Simulation summary

At the r²SCAN level, CaSe2 in C2/c shows a mean radius of the first coordination shell around the selenium site of 2.445 Å.
At the r²SCAN level, HgZn2Se3 in C2 shows a mean radius of the first coordination shell around the selenium site of 2.512 Å.